Simulation summary

* non-crystalline In-Ga oxide of metal composition In:Ga = 1:5, O atom (neighbours Ga at 1.88 Å (which has 4 O), Ga at 1.88 Å (3 O), Ga at 1.97 Å (5 O); 2.94 Å from the defect) at an O vacancy (charge +1; the missing O was bonded to 1 In and 2 Ga; nearest metals Ga at 1.8 Å, Ga at 2.0 Å, In at 2.1 Å, Ga at 3.6 Å and Ga at 3.6 Å): HSE06 on r2SCAN geometries (remark: a learned potential made the glass; this form is never the stable one in HSE06) spin-up minus spin-down s-electron count in the atomic PAW sphere 0.005 electrons, p-electron spin moment of the atom within its PAW sphere 0.046 electrons
* a-InGaZnO₄, O atom (neighbours Ga at 1.85 Å (which has 4 O), Zn at 1.89 Å (3 O), Zn at 1.97 Å (4 O); 2.65 Å from the defect) at interstitial H (charge 0; as H on metal; nearest metals Zn at 1.7 Å, Zn at 1.7 Å, Ga at 3.1 Å, Ga at 3.2 Å and Zn at 3.4 Å): HSE06 on r2SCAN geometries (remark: a learned potential made the glass; the structure isn't a minimum in HSE06; this form is never the stable one in HSE06) spin-up minus spin-down s-electron count in the atomic PAW sphere 0.002 electrons, p-electron spin moment of the atom within its PAW sphere 0.107 electrons
* non-crystalline Ga-Zn oxide of metal composition Ga:Zn = 1:5, H atom (neighbours Ga at 1.57 Å (which has 3 O); nearest O at 2.62 and 2.78 Å) at an O vacancy holding one H (charge 0; as H on metal; the missing O was bonded to 1 Ga and 2 Zn; nearest metals Ga at 1.6 Å, Zn at 2.1 Å, Zn at 2.9 Å, Zn at 3.1 Å and Zn at 3.5 Å): HSE06 on r2SCAN geometries (remark: a learned potential made the glass; this form is never the stable one in HSE06) spin-up minus spin-down s-electron count in the atomic PAW sphere 0.004 electrons
* amorphous In-Ga-Zn-O (In:Ga:Zn = 2:3:1), In atom (neighbours O at 2.09, 2.14, 2.17, 2.19 and 2.21 Å; nearest metal Ga at 3.12 Å; 2.58 Å from the defect) at an O vacancy (charge +1; the missing O was bonded to 1 In and 2 Ga; nearest metals Ga at 1.9 Å, In at 2.6 Å, Ga at 2.8 Å, In at 3.2 Å and Ga at 3.5 Å): r2SCAN (remark: a learned potential made the glass; it may ionize in a larger cell; this form is never the stable one in HSE06) spin-up minus spin-down s-electron count in the atomic PAW sphere 0.011 electrons, p-electron spin moment of the atom within its PAW sphere 0.007 electrons, n_d↑ − n_d↓ in the atom's PAW sphere 0.003 electrons
* non-crystalline In-Zn oxide of metal composition In:Zn = 1:3, O atom (neighbours Zn at 1.94 Å (which has 4 O), Zn at 2.05 Å (4 O), Zn at 2.07 Å (4 O), In at 2.30 Å (5 O); 2.68 Å from the defect) at an O vacancy (charge +1; the missing O was bonded to 2 In and 2 Zn; nearest metals Zn at 1.8 Å, Zn at 2.3 Å, In at 2.4 Å, In at 2.6 Å and Zn at 2.8 Å): r2SCAN (remark: a learned potential made the glass; it may ionize in a larger cell; this form is never the stable one in HSE06) spin-up minus spin-down s-electron count in the atomic PAW sphere 0.008 electrons, p-electron spin moment of the atom within its PAW sphere 0.028 electrons
* amorphous In-Ga-Zn-O (In:Ga:Zn = 1:4:1), O atom (neighbours Ga at 1.85 Å (which has 3 O), In at 2.14 Å (5 O), In at 2.19 Å (6 O); 3.09 Å from the defect) at an O vacancy (charge +1; the missing O was bonded to 3 Ga; nearest metals Ga at 1.6 Å, Ga at 1.8 Å, Ga at 2.4 Å, Ga at 3.6 Å and Ga at 3.7 Å): r2SCAN (remark: a learned potential made the glass; this form is never the stable one in HSE06) spin-up minus spin-down s-electron count in the atomic PAW sphere 0.005 electrons, p-electron spin moment of the atom within its PAW sphere 0.057 electrons
* non-crystalline Ga-Zn oxide of metal composition Ga:Zn = 5:1, Ga atom (neighbours O at 1.79, 1.84 and 1.90 Å; nearest metal Ga at 2.66 Å; 2.11 Å from the defect) with the most spin in its sphere at an O vacancy (charge +1; the missing O was bonded to 3 Ga; nearest metals Ga at 1.9 Å, Ga at 2.1 Å, Ga at 2.4 Å, Ga at 2.4 Å and Ga at 3.2 Å): HSE06 on r2SCAN geometries (remark: a learned potential made the glass; this form is never the stable one in HSE06) spin-up minus spin-down s-electron count in the atomic PAW sphere 0.059 electrons, p-electron spin moment of the atom within its PAW sphere 0.095 electrons, n_d↑ − n_d↓ in the atom's PAW sphere 0.019 electrons
* amorphous In-Ga-Zn-O (In:Ga:Zn = 1:2:1), O atom (neighbours Ga at 1.81 Å (which has 4 O), Zn at 1.90 Å (3 O), In at 2.04 Å (5 O); 3.02 Å from the defect) at an O vacancy (charge +1; the missing O was bonded to 1 Ga and 3 Zn; nearest metals Zn at 1.8 Å, Zn at 1.8 Å, Zn at 2.1 Å, Ga at 2.7 Å and In at 3.5 Å): HSE06 on r2SCAN geometries (remark: a learned potential made the glass; it may ionize in a larger cell; this form is never the stable one in HSE06) spin-up minus spin-down s-electron count in the atomic PAW sphere 0.008 electrons, p-electron spin moment of the atom within its PAW sphere 0.027 electrons
* amorphous In-Ga-Zn-O (In:Ga:Zn = 1:3:6), O atom (neighbours Ga at 1.84 Å (which has 3 O), Ga at 1.85 Å (4 O), Zn at 1.96 Å (4 O); 3.06 Å from the defect) at an O vacancy (charge +1; the missing O was bonded to 2 Ga and 2 Zn; nearest metals Ga at 1.9 Å, Zn at 2.4 Å, Zn at 2.4 Å, Ga at 2.7 Å and Ga at 3.5 Å): LAK on r2SCAN geometries (remark: a learned potential made the glass; this form is never the stable one in HSE06) spin-up minus spin-down s-electron count in the atomic PAW sphere 0.005 electrons, p-electron spin moment of the atom within its PAW sphere 0.071 electrons
* non-crystalline Ga-Zn oxide of metal composition Ga:Zn = 1:2, Ga atom (neighbours O at 1.86, 1.87, 1.96 and 2.23 Å; nearest metal Zn at 2.87 Å; 1.9 Å from the defect) with the most spin in its sphere at an O vacancy (charge +1; the missing O was bonded to 2 Ga and 1 Zn; nearest metals Zn at 1.8 Å, Ga at 1.9 Å, Ga at 2.3 Å, Zn at 2.8 Å and Ga at 3.4 Å): HSE06 on r2SCAN geometries (remark: a learned potential made the glass; it may ionize in a larger cell; this form is never the stable one in HSE06) spin-up minus spin-down s-electron count in the atomic PAW sphere 0.079 electrons, p-electron spin moment of the atom within its PAW sphere 0.075 electrons, n_d↑ − n_d↓ in the atom's PAW sphere 0.017 electrons
* non-crystalline Ga-Zn oxide of metal composition Ga:Zn = 1:1, O atom (neighbours Ga at 1.90 Å (which has 4 O), Zn at 1.95 Å (3 O), Zn at 2.03 Å (4 O), Zn at 2.14 Å (4 O); 3.86 Å from the defect) at an O vacancy holding one H (charge 0; as H on metal; the missing O was bonded to 2 Ga and 1 Zn; nearest metals Ga at 1.6 Å, Ga at 1.9 Å, Zn at 2.5 Å, Zn at 3.0 Å and Zn at 3.3 Å): LAK on r2SCAN geometries (remark: a learned potential made the glass; this form is never the stable one in HSE06) spin-up minus spin-down s-electron count in the atomic PAW sphere 0.003 electrons, p-electron spin moment of the atom within its PAW sphere 0.046 electrons
* amorphous In-Ga-Zn-O (In:Ga:Zn = 1:1:2), In atom (neighbours O at 2.08, 2.09, 2.15 and 2.17 Å; nearest metal Zn at 3.35 Å; 2.25 Å from the defect) at an O vacancy (charge +1; the missing O was bonded to 2 In and 2 Zn; nearest metals Zn at 1.7 Å, In at 2.3 Å, In at 2.8 Å, Zn at 3.1 Å and Ga at 3.1 Å): HSE06 on r2SCAN geometries (remark: a learned potential made the glass; it may ionize in a larger cell; this form is never the stable one in HSE06) spin-up minus spin-down s-electron count in the atomic PAW sphere 0.004 electrons, p-electron spin moment of the atom within its PAW sphere 0.000 electrons, n_d↑ − n_d↓ in the atom's PAW sphere 0.000 electrons
* amorphous In-Ga-Zn-O (In:Ga:Zn = 10:1:1), H atom (neighbours In at 1.87 Å (which has 4 O), In at 1.95 Å (4 O); nearest O at 2.76 and 2.82 Å) at an O vacancy holding one H (charge 0; as H on metal; the missing O was bonded to 4 In; nearest metals In at 1.9 Å, In at 2.3 Å, Zn at 2.6 Å, In at 2.8 Å and In at 2.9 Å): LAK on r2SCAN geometries (remark: a learned potential made the glass; it may ionize in a larger cell; this form is never the stable one in HSE06) spin-up minus spin-down s-electron count in the atomic PAW sphere 0.007 electrons
* non-crystalline In-Ga oxide of metal composition In:Ga = 3:1, O atom (neighbours In at 2.02 Å (which has 4 O), In at 2.10 Å (6 O), In at 2.12 Å (4 O); 3.11 Å from the defect) at an O vacancy (charge +1; the missing O was bonded to 3 In and 1 Ga; nearest metals In at 2.1 Å, In at 2.1 Å, Ga at 2.4 Å, In at 2.6 Å and In at 3.6 Å): r2SCAN (remark: a learned potential made the glass; it may ionize in a larger cell; this form is never the stable one in HSE06) spin-up minus spin-down s-electron count in the atomic PAW sphere 0.005 electrons, p-electron spin moment of the atom within its PAW sphere 0.036 electrons
* amorphous In-Ga-Zn oxide (In:Ga:Zn = 3:1:1), O atom (neighbours Zn at 1.95 Å (which has 4 O), In at 2.04 Å (4 O), In at 2.11 Å (6 O); 3.3 Å from the defect) at an O vacancy (charge +1; the missing O was bonded to 2 In and 1 Ga; nearest metals Ga at 1.8 Å, In at 2.0 Å, In at 2.9 Å, In at 3.3 Å and Zn at 3.3 Å): r2SCAN (remark: a learned potential made the glass; this form is never the stable one in HSE06) spin-up minus spin-down s-electron count in the atomic PAW sphere 0.004 electrons, p-electron spin moment of the atom within its PAW sphere 0.041 electrons
* non-crystalline In-Zn oxide of metal composition In:Zn = 1:1, In atom (neighbours O at 2.15, 2.19, 2.20, 2.21, 2.21 and 2.29 Å; nearest metal Zn at 2.98 Å; 5.6 Å from the defect) at an O vacancy (charge +1; the missing O was bonded to 2 In and 1 Zn; nearest metals In at 2.0 Å, Zn at 2.1 Å, In at 2.3 Å, In at 3.1 Å and Zn at 3.8 Å): LAK on r2SCAN geometries (remark: a learned potential made the glass; it may ionize in a larger cell; this form is never the stable one in HSE06) spin-up minus spin-down s-electron count in the atomic PAW sphere 0.002 electrons, p-electron spin moment of the atom within its PAW sphere 0.001 electrons, n_d↑ − n_d↓ in the atom's PAW sphere 0.001 electrons